Computed values

r²SCAN run on Al5In3P6Sb2 (Cm), neutral antisite Sb on the In sublattice (SbIn) (site 3 of 3), supercell size: 48 atoms finished: DOS within ~0.4 eV of E_F = 0.071 states/eV per atom
LDA+U run on Cu2La2O5 (Pbam), Ta replacing Cu (TaCu), sublattice concentration 1/8 (remark: doubtful: the average over energy may be far from the value at the Fermi level itself, and can even change the other way) finished: DOS within ~0.4 eV of E_F = 0.181 states/eV per atom
r²SCAN run on WC-type niobium nitride, Ge replacing Nb (GeNb), sublattice concentration 1/18 finished: DOS within ~0.4 eV of E_F = 0.228 states/eV per atom
HSE run on Mg2La8SrBa (I4/mmm) finished: DOS within ~0.4 eV of E_F = 1.106 states/eV per atom
r²SCAN run on Sn5Ge4Si (Cm), Sb replacing Sn (SbSn) (site 5 of 5), Sb doping level: 6.67% finished: DOS within ~0.4 eV of E_F = 0.187 states/eV per atom
HSE run on In3PtTi12 (P4/mmm), neutral Ti-site vacancy (VTi) (site 2 of 5), supercell size: 32 atoms finished: DOS within ~0.4 eV of E_F = 0.821 states/eV per atom
GGA-PBEsol run on Nb5Ta3C4 (P3m1), Sc replacing Ta (ScTa) (site 1 of 3), sublattice concentration 1/12 finished: DOS within ~0.4 eV of E_F = 0.476 states/eV per atom
GGA-PBEsol run on In3La9C2 (P-3m1), neutral C-site vacancy (VC), supercell size: 28 atoms finished: DOS within ~0.4 eV of E_F = 0.955 states/eV per atom
GGA-PBEsol run on Ca2Cu3InGa4 (P-4m2), Ge substituting for In, 1 in 4 finished: DOS within ~0.4 eV of E_F = 0.375 states/eV per atom
HSE run on Ga4InIrY (P4/mmm), neutral Ir-site vacancy (VIr), supercell size: 28 atoms finished: DOS within ~0.4 eV of E_F = 0.280 states/eV per atom
HSE run on Zr2S (P-3m1), Cl replacing S (ClS), sublattice concentration 1/9 finished: DOS within ~0.4 eV of E_F = 0.355 states/eV per atom
r²SCAN run on In2Ag3Au4 (C2/m) finished: DOS within ~0.4 eV of E_F = 0.286 states/eV per atom, shear modulus (VRH average) = 14.39 GPa, polycrystalline Young's modulus (Hill) = 41.40 GPa, Hill-averaged Poisson ratio = 0.438, longitudinal wave velocity of the polycrystalline aggregate = 3.110 km s⁻¹, isotropic aggregate V_S = 1.031 km s⁻¹
r2SCAN+rVV10 run on L10 AuCu (P4/mmm) finished: DOS within ~0.4 eV of E_F = 0.262 states/eV per atom
GGA-PBEsol run on TcCsCl6 (R-3m) (remark: doubtful: the average over energy may be far from the value at the Fermi level itself, and can even change the other way) finished: DOS within ~0.4 eV of E_F = 0.866 states/eV per atom
HISS run on CoCr3Nb2 (R-3m), neutral Nb-site vacancy (VNb), supercell size: 24 atoms finished: DOS within ~0.4 eV of E_F = 0.675 states/eV per atom
GGA-PBEsol run on ZrHfY2N4 (P2/m), neutral Hf-site vacancy (VHf), supercell size: 64 atoms (remark: doubtful) finished: DOS within ~0.4 eV of E_F = 0.157 states/eV per atom
HSE run on MgCoGe (P4/nmm) finished: DOS within ~0.4 eV of E_F = 0.304 states/eV per atom
r²SCAN run on δ′-dititanium nitride (I41/amd), Rh replacing Ti (RhTi), sublattice concentration 1/20 finished: DOS within ~0.4 eV of E_F = 0.551 states/eV per atom
vdW-DF3-opt2 run on Mg2Au9Zn (P4/mmm) (remark: doubtful) finished: DOS within ~0.4 eV of E_F = 0.286 states/eV per atom
rev-vdW-DF2 run on purple gold (AuAl2), Pb replacing Au (PbAu), sublattice concentration 1/16 (remark: doubtful) finished: DOS within ~0.4 eV of E_F = 0.290 states/eV per atom
r²SCAN run on Ca2Au4AgAl3 (C222) finished: DOS within ~0.4 eV of E_F = 0.390 states/eV per atom
PBEsol+U run on CdPdGd (P-62m), Y replacing Gd (YGd), Y doping level: 16.7% finished: DOS within ~0.4 eV of E_F = 0.657 states/eV per atom, degree of spin polarisation around E_F = 8.08 %, net spin magnetic moment per cell = 37.07 μ_B, largest local magnetic moment (spin contribution) = 6.970 μ_B
r2SCAN+SOC run on GaPdHf4 (P4/mcc) finished: DOS within ~0.4 eV of E_F = 0.964 states/eV per atom
GGA-PBEsol run on Cu3Au-type Ir3Nb, Na replacing Ir (NaIr), sublattice concentration 1/24 finished: DOS within ~0.4 eV of E_F = 0.482 states/eV per atom
mBEEF run on YScSb2 (P-3m1), neutral Y vacancy, 36-atom cell finished: DOS within ~0.4 eV of E_F = 0.248 states/eV per atom
GGA-PBEsol run on Ti2RuPt5 (Pbam), neutral Ru-on-Pt antisite (site 3 of 3), 32-atom cell finished: DOS within ~0.4 eV of E_F = 0.541 states/eV per atom
GAM run on MnBa3N3 (P63/m) finished: DOS within ~0.4 eV of E_F = 0.447 states/eV per atom, degree of spin polarisation around E_F = 60.17 %, largest local magnetic moment (spin contribution) = 1.196 μ_B
r²SCAN run on W3Ta5 (P4/mmm), Pb replacing Ta (PbTa) (site 3 of 3), sublattice concentration 1/20 finished: DOS within ~0.4 eV of E_F = 0.825 states/eV per atom
r²SCAN run on Ga2Rh3La (P6/mmm), Hg replacing Ga (HgGa), Hg doping level: 5.56% (remark: doubtful) finished: DOS within ~0.4 eV of E_F = 0.463 states/eV per atom
GGA-PBEsol run on FeMn4Ge3 (P-31m), neutral Mn-site vacancy (VMn) (8-fold site), supercell size: 32 atoms finished: DOS within ~0.4 eV of E_F = 0.729 states/eV per atom, degree of spin polarisation around E_F = -27.07 %, net spin magnetic moment per cell = 46.34 μ_B, largest local magnetic moment (spin contribution) = 2.961 μ_B
GGA-PBEsol run on Ga3AlP2Sb2 (P3m1), neutral P-on-Al antisite, 32-atom cell finished: DOS within ~0.4 eV of E_F = 0.207 states/eV per atom
HSE12s run on CdCu2Ca5 (Fmmm), Sr replacing Ca (SrCa) (9-fold site), sublattice concentration 1/20 finished: DOS within ~0.4 eV of E_F = 0.573 states/eV per atom